formula	theory	shortest bond from adsorbate C to surface Co [Å]	longest C-N bond length within the adsorbate [Å]	C-O bond length within the adsorbate [Å]
CNCO on Co(0001)	rev-vdW-DF2	1.88	1.34	1.18